Computed values

Calculations on a sheet of BiSbS3 (Cm) (1 layer) with PBE+D3(BJ) (remark: doubtful) yield a VBM depth below vacuum of 6.27 eV.
Calculations on the (11-20) surface of In2AlSb2As (P3m1) (8.9 Å film) with r2SCAN+rVV10 yield an electron affinity (EA) of 3.94 eV.
With SevenNet-0 (machine-learned potential), we obtain for a neutral missing Se atom (v_Se) (site 3 of 4) in SnTi2TaSe8 (No. 10) (24-atom host supercell, chemical potentials taken from the elemental phases) (remark: doubtful: it includes the strain energy of another functional's geometry) a ΔE_f of 1.74 eV.
With LDA, we obtain for an ultrathin sheet of InBi2SbS2Te4 (No. 6) (2 layers thick) (remark: doubtful) an electron affinity (EA) of 4.64 eV.
With r2SCAN, we obtain for the (11-20) surface of TaMoCN (P3m1) (5.9 Å film) an E_vac − E_F of 3.78 eV.
Calculations on Al substituting for Ni in BaNiS2 (P4/nmm) (25% Al) with PBE yield a density of states N(E) averaged over approximately E_F ± 0.4 eV of 0.459 states/eV per atom, a spin polarisation of the electronic states near the Fermi level of -23.40 %, a M_tot per cell of 2.185 μ_B and a highest spin moment of any atom of 0.707 μ_B.
Calculations on Co3Ge2 (No. 187) with r2SCAN+rVV10 (remark: doubtful: it includes the strain energy of another functional's geometry) yield a heat of formation of 0.00 eV per atom.
Calculations on the (110) surface plane of aluminum orthotantalate (No. 12) (slab thickness = 7.2 Å) with HSE06@PBE yield a calculated band-gap energy of 5.90 eV.
Calculations on a substitutional Si impurity at the As site (Si_As) in Fe2CsAs2 (No. 139) (site fraction 1/10) with PBEsol yield a density of states N(E) averaged over approximately E_F ± 0.4 eV of 0.810 states/eV per atom, a spin polarisation of the electronic states near the Fermi level of -56.14 %, a M_tot per cell of 8.258 μ_B and a highest spin moment of any atom of 1.342 μ_B.
Calculations on V3NbO8 (No. 21) with PBEsol yield a magnetization M of 0.33 μB per atom.
Calculations on Cu substituting for Mg in MgO (Fm-3m) (1 in 16) with PBEsol yield a M_tot per cell of 0.999 μ_B and a highest spin moment of any atom of 0.602 μ_B.
With PBEsol, we obtain for Ta2InLuO8 (No. 3) a cell volume per atom of 12.2 Å³ per atom.